DFT results

| compound | case | functional | remark | result |
|---|---|---|---|---|
| reaction Rh(acac)(cod)* → Rh(cyclo[CH2CH2CHCHCH2CHCHCH])(acac)* + H* on Rh(211) precovered with 4.5 Si per nm² | 1.78 nm² cell, acac: acetylacetonate, cod: 1,5-cyclooctadiene | harmonic transition-state theory on r2SCAN+rVV10//rev-vdW-DF2 | the same calculation in rev-vdW-DF2 missed its lab check on clean surfaces' barriers; the slab's lower magnetic state isn't used; may be too fast, as any rise to the separated fragments isn't counted | log10 of the forward rate constant in s⁻¹ at 200 °C 3.9; log10 of the forward rate constant in s⁻¹ at 300 °C 5.5; log10 of the forward rate constant in s⁻¹ at 400 °C 6.6; reactive sticking coefficient at 300 °C (log10) 0.0 |
| dissociation of SiH2I2* into SiHI2* and H* on the Si-terminated TaSi2(10-12) surface precovered with 11.8 Si atoms/nm² | slab cell with a surface area of 1.53 nm² | harmonic transition-state theory on RPBE//rev-vdW-DF2 | the reactant is unbound in this method, so this means little | log10 of the forward rate constant in s⁻¹ at 200 °C 8.9; log10 of the forward rate constant in s⁻¹ at 300 °C 9.5; log10 of the forward rate constant in s⁻¹ at 400 °C 9.9 |
| reaction Ru(MeCp)2* → Ru(cyclo[C(CH2)CHCHCHCH])(MeCp)* + H* on Ru(0001) precovered with 10.1 H per nm² | slab cell with a surface area of 1.59 nm² | harmonic transition-state theory on rev-vdW-DF2 | this method missed its lab check on clean surfaces' barriers; the search may have missed a lower arrangement of the layer; may be too fast, as any rise to the separated fragments isn't counted | log10 of the forward rate constant in s⁻¹ at 200 °C 8.0; log10 of the forward rate constant in s⁻¹ at 300 °C 8.9; log10 of the forward rate constant in s⁻¹ at 400 °C 9.5 |
| reaction Hf(N(CH3)2)3(NH2)(Cp)* → Hf(N(CH3)2)2(NH2)(Cp)* + N(CH3)2* on Hf/N-terminated HfN(100) | - | harmonic transition-state theory on rev-vdW-DF2 | this method missed its lab check on barriers | log10 of the forward rate constant in s⁻¹ at 200 °C 8.6; log10 of the forward rate constant in s⁻¹ at 300 °C 9.4; log10 of the forward rate constant in s⁻¹ at 400 °C 10.0; log₁₀(k_−1/s⁻¹), reverse step, per site with θ = 1 for each reacting adsorbate, T = 300 °C 2.6 |
| the reaction Ir(EtCp)(cod)* → Ir(cyclo[C(CHCH3)CHCHCHCH])(cod)* + H* on Ir(211) precovered with 7.7 CO per nm² | 1.82 nm² cell, cod: 1,5-cyclooctadiene | harmonic transition-state theory on rev-vdW-DF2 | this method missed its lab check on clean surfaces' barriers; may be too fast, as any rise to the separated fragments isn't counted | log10 of the forward rate constant in s⁻¹ at 200 °C 7.7; log10 of the forward rate constant in s⁻¹ at 300 °C 8.6; log10 of the forward rate constant in s⁻¹ at 400 °C 9.2 |
| reaction Ti(N(CH3)2)3(Cp)* → Ti(N(CH3)2)3* + (Cp)* on Si-terminated C54-TiSi2(111) precovered with 8.8 Cl per nm² | slab cell with a surface area of 1.82 nm² | harmonic transition-state theory on r2SCAN+rVV10//rev-vdW-DF2 | the same calculation in rev-vdW-DF2 missed its lab check on clean surfaces' barriers; the surface itself rearranges; the layer rearranges into a lower form than its reference; an adsorbed state may be short-lived; counts from the reactant's rearranged layer; may include a further rebuilding of the surface; a lower path may have been missed; may be too fast, as any rise to the separated fragments isn't counted | log10 of the forward rate constant in s⁻¹ at 200 °C -4.5; log10 of the forward rate constant in s⁻¹ at 300 °C -1.3; log10 of the forward rate constant in s⁻¹ at 400 °C 0.9 |
| the reaction HfCp2Cl2* + H* → HfCpCl2* + CpH* on Si-terminated HfSi(210) (axes b < c < a) | - | harmonic transition-state theory on r2SCAN+rVV10//rev-vdW-DF2 | the same calculation in rev-vdW-DF2 missed its lab check on barriers; the path may rise further; a lower path, on which other bonds change too, may exist; only an estimate, as no saddle converged | log10 of the forward rate coefficient in s⁻¹ per surface site at 200 °C, for unit coverages of the reactants -3.4; log10 of the forward rate coefficient in s⁻¹ per surface site at 300 °C, for unit coverages of the reactants -0.6; log10 of the forward rate coefficient in s⁻¹ per surface site at 400 °C, for unit coverages of the reactants 1.4; log₁₀(k_−1/s⁻¹), reverse step, per site with θ = 1 for each reacting adsorbate, T = 300 °C -0.9 |
| Ta(CO)2* → Ta(CO)* + CO* on the N-terminated ε-TaN(10-11) surface | - | harmonic transition-state theory on rev-vdW-DF2 | this method missed its lab check on barriers | log10 of the forward rate constant in s⁻¹ at 200 °C 4.1; log10 of the forward rate constant in s⁻¹ at 300 °C 5.7; log10 of the forward rate constant in s⁻¹ at 400 °C 6.8 |
| *RuCl(CO)3 + *AlH3Cl → *RuHCl(CO)3 + *AlH2Cl on the mixed Al/Ru-terminated RuAl(110) surface | - | harmonic transition-state theory on rev-vdW-DF2 | this method missed its lab check on barriers; further bonds break past the saddle | log10 of the forward rate coefficient in s⁻¹ per surface site at 200 °C, for unit coverages of the reactants 6.3; log10 of the forward rate coefficient in s⁻¹ per surface site at 300 °C, for unit coverages of the reactants 7.6; log10 of the forward rate coefficient in s⁻¹ per surface site at 400 °C, for unit coverages of the reactants 8.6; log₁₀(k_−1/s⁻¹), reverse step, per site with θ = 1 for each reacting adsorbate, T = 300 °C 2.9 |
| CH2CC(ads) → CH2(ads) + C2(ads) on mixed-terminated (Si/Ti) Ti5Si3(0001) | - | harmonic transition-state theory on optB88-vdW//rev-vdW-DF2 | the same calculation in rev-vdW-DF2 missed its lab check on barriers; the program warned about an electronic state | log10 of the forward rate constant in s⁻¹ at 200 °C 2.6; log10 of the forward rate constant in s⁻¹ at 300 °C 4.4; log10 of the forward rate constant in s⁻¹ at 400 °C 5.7 |
| reaction TiCpCl3* → TiCpCl2* + Cl* on Al-terminated γ-TiAl(110) precovered with 7.3 CH3 per nm² | slab cell with a surface area of 1.37 nm² | harmonic transition-state theory on r2SCAN+rVV10//rev-vdW-DF2 | the same calculation in rev-vdW-DF2 missed its lab check on clean surfaces' barriers; the surface itself rearranges; the energy of spin polarization is rev-vdW-DF2's; the layer rearranges into a lower form than its reference; counts from the reactant's rearranged layer; the slab's lower magnetic state isn't used; may be too fast, as any rise to the separated fragments isn't counted | log10 of the forward rate constant in s⁻¹ at 200 °C -0.9; log10 of the forward rate constant in s⁻¹ at 300 °C 1.3; log10 of the forward rate constant in s⁻¹ at 400 °C 2.9 |
| the reaction Pt(CH3)* → Pt* + CH3* on Pt(111) | - | harmonic transition-state theory on rev-vdW-DF2 | this method missed its lab check on barriers; the barrier may be far too high, as the top wasn't joined to the reactant; no saddle, as the path falls straight to the products | log10 of the forward rate constant in s⁻¹ at 200 °C 5.6; log10 of the forward rate constant in s⁻¹ at 300 °C 6.8; log10 of the forward rate constant in s⁻¹ at 400 °C 7.5; log₁₀(k_−1/s⁻¹), reverse step, per site with θ = 1 for each reacting adsorbate, T = 300 °C 9.1 |